DFT results

* RbCdAs (space group P4/nmm): r2SCAN+rVV10 formation energy -0.54 eV/atom
* uranium rhodium silicide (U2Rh3Si5) (space group Ibam, #72): DFT-r2SCAN largest atomic moment 2.27 μB, magnetisation 0.00 T, size of the spin polarisation at Fermi level 0.0 %, lead of parallel spins over the best other order -44 meV per magnetic atom
* BaFe2Ti2O8 (space group C2/m): r2SCAN+U largest atomic moment 3.96 μB, magnetisation 0.00 T, lead of parallel spins over the best other order -92 meV per magnetic atom
* Na-Li-Au compound NaLi2Au4 (space group I4/mmm, #139): DFT-r2SCAN volume 17.9 Å³/atom